Simulation summary

PBEsol gives a Ga-on-Si substitution in α-cristobalite SiO2 (P4_12_12, No. 92) (1 out of 8) an energy of substitution of 5.78 eV.
WC gives an Ag-on-Cu substitution in fluorite-type Al2Cu (Fm-3m, No. 225) (1 out of 8) (remark: doubtful: it includes the strain energy of another functional's geometry) an energy of substitution of 0.48 eV.
PBE predicts that a P-on-S substitution (site 4 of 7) in ordered W0.5Mo0.5S1.75Se0.25 (Cm, No. 8) (1 out of 14) (remark: doubtful: it includes the strain energy of another functional's geometry) has an energy of substitution of 1.73 eV.
PW91 gives a Se-on-Te substitution in ordered Sn0.5Ge0.5S0.5Te0.5 (R3m, No. 160) (1 out of 7) (remark: doubtful: it includes the strain energy of another functional's geometry) an energy of substitution of -0.31 eV.
PET-OMat-S (machine-learned potential) predicts that Al substituting for Si (next to 4 Hf and 4 Si) in HfSi2 (C2/c) (1 in 20) has an energy of substitution of 0.16 eV.
PBEsol gives Ti substituting for Ta in Ta2O5 (Pbam) (1 in 8) an energy of substitution of 1.78 eV.
r2SCAN predicts that In substituting for Ta in TaWS2Se2 (P-6m2) (1 in 4) (remark: doubtful: it includes the strain energy of another functional's geometry) has an energy of substitution of 3.74 eV.
PBE predicts that a Bi-on-W substitution in tantalum tungsten molybdenum carbide Ta2WMo2C5 (P3m1, No. 156) (1 out of 4) (remark: doubtful: it includes the strain energy of another functional's geometry) has an energy of substitution of 7.25 eV.
PBEsol predicts that a Sb-on-Sn substitution in SnSi2Ge3 (I-4m2, No. 119) (1 out of 5) (remark: doubtful: it includes the strain energy of another functional's geometry) has an energy of substitution of 0.60 eV.
rSCAN gives a Ge-on-Al substitution in cesium aluminum oxide CsAlO2 (Fd-3m, No. 227) (1 out of 8) (remark: doubtful: it includes the strain energy of another functional's geometry) an energy of substitution of 6.52 eV.
PBEsol predicts that a vanadium-on-Si substitution (site 6 of 6) in Si6CGe5 (P3m1, No. 156) (1 out of 18) has an energy of substitution of 2.62 eV.
PET-OMat-S+D3(BJ) (machine-learned potential) gives a Pb-on-Na substitution in sodium strontium indium phosphide NaSrIn3P4 (P-43m, No. 215) (1 out of 4) an energy of substitution of 2.34 eV.
TPSS predicts that I substituting for Se (site 2 of 3) in Hf2Se3Te (P3m1) (1 in 12) (remark: doubtful: it includes the strain energy of another functional's geometry) has an energy of substitution of 0.74 eV.
MACE-MPA-0 (machine-learned potential) gives a Zn-on-Ga substitution in Li-Pt-Ga compound LiPtGa2 (Fm-3m, No. 225) (1 out of 16) an energy of substitution of -0.08 eV.
r2SCAN gives a Zr-on-Nb substitution in titanium niobium nitride Ti5NbN6 (P-3m1, No. 164) (1 out of 4) an energy of substitution of -1.32 eV.
PBE predicts that a Re-on-W substitution in ZrWS3Se (P3m1, No. 156) (1 out of 4) (remark: doubtful: it includes the strain energy of another functional's geometry) has an energy of substitution of 1.36 eV.
SevenNet-0+D3(BJ) (machine-learned potential) gives a Sn-on-Al substitution in ordered In0.5Ga0.25Al0.25P (P3m1, No. 156) (1 out of 4) an energy of substitution of 0.95 eV.
PBEsol predicts that a Br-on-S substitution in tantalum indium sulfide TaInS2 (P3m1, No. 156) (1 out of 18) has an energy of substitution of 0.63 eV.
PBE predicts that a C-on-N substitution (next to 2 Nb and 4 Ta) in ordered Ta0.5Nb0.5N (Pmm2, No. 25) (1 out of 16) (remark: doubtful: it includes the strain energy of another functional's geometry) has an energy of substitution of 1.58 eV.
MACE-MPA-0 (machine-learned potential) gives a Cu-on-Zn substitution in a sheet of zinc gallium sulfide ZnGa2S4 (1 out of 4) an energy of substitution of 1.11 eV.
r2SCAN predicts that a Hf-on-Th substitution in thorium chromium silicide ThCr2Si2 (I4/mmm, No. 139) (1 out of 5) (remark: doubtful: it includes the strain energy of another functional's geometry) has an energy of substitution of 1.59 eV.
PET-OMat-S (machine-learned potential) gives Ir substituting for Pt in CoPtNiAl3 (C2/m) (1 in 4) an energy of substitution of 0.08 eV.
r²SCAN+rVV10 predicts that Al substituting for Ga in wurtzite GaAs (P63mc) (1 in 24) (remark: doubtful: it includes the strain energy of another functional's geometry) has an energy of substitution of -0.33 eV.
PBE predicts that Bi substituting for Si (site 3 of 3) in ZrSiC2 (P3m1) (1 in 9) has an energy of substitution of 3.02 eV.